First-principles data

Compound; Symmetry; Case; Method; Remark; Result; experiment
PtGeSb2Te5; P3m1; Ge-site In (In_Ge), 1 out of 4; rev-vdW-DF2; -; density of states N(E) averaged over approximately EF ± 0.4 eV 0.506 states/eV per atom; -
HfZrSe2Te2; P2/m; sheet, thickness of 2 layers; rev-vdW-DF2; -; vacuum work function 5.15 eV; -
SnGe2SiO8; Pm; -; PBEsol; -; V/N 9.7 Å³/atom; -
Sn2GeSi; P3m1; neutral Sn vacancy (next to 1 Ge and 3 Si), 32-atom cell; optB88-vdW; -; density of states N(E) averaged over approximately EF ± 0.4 eV 0.261 states/eV per atom; -
KScO2; R-3m; Eu substituting for K, 1 in 7; LDA; doubtful; "M_tot per cell 7.334 Bohr magnetons; maximum local spin moment 6.625 Bohr magnetons"; -
ordered Hf0.5Zr0.5O2; I41/a; neutral Zr vacancy (V_Zr), supercell of 24 atoms; mBJ; doubtful; theoretical widest DOS gap near the Fermi level EF 3.374 eV; -
rock-salt InN; Fm-3m; -; PBE; doubtful; "longitudinal sound speed in the polycrystalline material 5.799 km/s; polycrystalline shear wave velocity 3.287 km/s; Debye temperature from elastic constants 463.0 K"; InN (P63mc): Debye temperature = 660 K (298 K)
Ga3Al2InN3P3; P31m; neutral N vacancy (V_N), 36-atom supercell, elemental reference states; PBE; -; energy of formation 2.18 eV; -
Pt2PdNiSi4; Pm; -; PBEsol; -; bulk modulus 188 GPa; -
Mg2SiGeO6; Cm; -; SevenNet-l3i5 (machine-learned potential); -; V/N 10.8 Å³/atom; -
rock-salt zirconium(IV) carbide; -; Zr-site W (W_Zr), 1 out of 16; PET-OMat-S (machine-learned potential); -; substitutional energy 1.64 eV; -
ZrSnTe4; P2/m; neutral interstitial Sn (Sn_i), 24-atom supercell, elemental reference states; LDA; doubtful: it includes the strain energy of another functional's geometry; energy of formation -0.25 eV; -
Cd4SSeTe2; R3m; neutral S-on-Se antisite defect (S_Se), 32-atom supercell, elemental reference states; PET-OMAD-S (machine-learned potential); -; energy of formation -0.04 eV; -
Cd6Zn4S6TeSe3; P1; -; PET-OMAD-S (machine-learned potential); -; "polycrystalline shear wave velocity 2.007 km/s; Debye temperature from elastic constants 232.4 K"; -
YZrCl2; -; neutral Zr vacancy (V_Zr) in a sheet, 36-atom supercell, elemental reference states; PBE; -; energy of formation 2.49 eV; -
rock-salt zirconium(III) nitride; -; (001) surface, slab thickness = 9.2 Å; PBE; -; "mean NN distance 2.220 Å; geometric slab thickness excluding atomic radii 6.966 Å; shortest interatomic contact 2.141 Å"; -
TiMoN; I41md; -; MACE-MPA-0 (machine-learned potential); -; V/N 12.2 Å³/atom; -
Hf8C5; R-3m; Hf-site Ta (Ta_Hf) (3-fold site), Ta doping level: 3.12%; PBEsol; doubtful: the average over energy may be far from the value at the Fermi level itself, and can even change the other way; density of states N(E) averaged over approximately EF ± 0.4 eV 0.379 states/eV per atom; -
chalcopyrite magnesium germanium diarsenide; -; -; PET-OMat-S (machine-learned potential); -; highest phonon frequency at q = 0 for the cell used in the calculation 278.1 1/cm; -
cubic antiperovskite Na3OCl; -; neutral O vacancy (V_O), supercell of 40 atoms; PBE0; -; "theoretical widest DOS gap near the Fermi level EF 2.859 eV; theoretical electronic gap between occupied and empty levels 2.859 eV"; -
In3AlGa2Se6; -; sheet; HSE06; doubtful; electron affinity (EA) 3.97 eV; -
ordered MoS1.25Se0.75; P3m1; Se-site As (As_Se) (site 3 of 3), 1 out of 9; PBE+D3(BJ); doubtful; theoretical widest DOS gap near the Fermi level EF 0.478 eV; -
InAuPdSn; P3m1; -; PBE; -; "density of states N(E) averaged over approximately EF ± 0.2 eV 0.507 states/eV per atom; mean carrier speed at the Fermi energy 7.892 10⁵ m/s"; -
AsTaO4; Pc; -; LDA; doubtful: it includes the strain energy of another functional's geometry; E_form -2.41 eV atom⁻¹; -